Computed values

- rubidium potassium indium bromide Rb<sub>2</sub>KInBr<sub>4</sub> [P2/m]: DFT (PBEsol) average volume per atom 37.4 Å³/atom
- Pb<sub>4</sub>SSe<sub>2</sub>Te [P4/mmm]: AM05 average volume per atom 29.4 Å³/atom
- intermetallic Ta<sub>2</sub>PtCu<sub>3</sub> [R-3m]: PET-MAD-S 1.6 (machine-learned potential) bulk modulus B 206 GPa
- WMo8 [I4/mmm], +2.4% biaxial strain in the (100) plane: r2SCAN meta-GGA (remark: without LO-TO splitting) highest-frequency Γ mode without LO–TO splitting 262 cm^-1